Computed values

monoclinic HfO2 (P21/c), C on O's site next to interstitial Li, charge 0, spin 1/2, on the O site with 4 Hf at a mean 2.20 Å, about C1 symmetry, nucleus: O with 4 Hf at 2.16 to 2.28 Å, 2.64 Å from the atom with the most spin by hybrid DFT (HSE06) -> isotropic ¹⁷O hyperfine coupling a -11.8 MHz, axial ¹⁷O hyperfine coupling b (A∥ = a + 2b) -5.36 MHz, net spin on the atom (in its Voronoi cell) 0.032 electrons, net s spin on the atom (in its PAW sphere) 0.002 electrons, net p spin on the atom (in its PAW sphere) 0.024 electrons
rutile SnO2 (P42/mnm), Ag on Sn's site, charge -1, spin 1, about D2h symmetry, nucleus: O with 3 Sn at 2.04 to 2.08 Å, 4.69 Å from the atom with the most spin, mean of 2 alike by hybrid DFT (HSE06) -> isotropic ¹⁷O hyperfine coupling a -5.48 MHz, axial ¹⁷O hyperfine coupling b (A∥ = a + 2b) -1.40 MHz, quadrupole coupling eQVzz/h of ¹⁷O 6.50 MHz, field-gradient asymmetry η 0.17, net spin on the atom (in its Voronoi cell) 0.015 electrons, net s spin on the atom (in its PAW sphere) 0.001 electrons